Computed values

crystal, system, theory, remark, minimum bond distance r_min(Ga–O) [Å], longest Ga-O bond distance [Å], surface–adsorbate Ga–N bond length [Å]
OH-terminated amorphous InGaZnO4 (6.9 OH nm⁻²), "surface Ga atom (bonded to 3 O, and to N of the adsorbate; 1.1 Å below the adsorbate-free surface's top heavy atom) beside the adsorbed product of the step O-Zr(C5H5)(NMe2)2* + H2O → O-Zr(C5H5)(NMe2)(OH)* + HNMe2 (earlier: ZrCp(NMe2)3 binds at O-H and loses NMe2 as HNMe2), at a coverage of 0.86/nm²", r2SCAN+rVV10, "one small patch, and a learned potential made the glass; the surface is metastable, as it has a lower form; the product may have lower forms", 1.83, 1.89, 1.96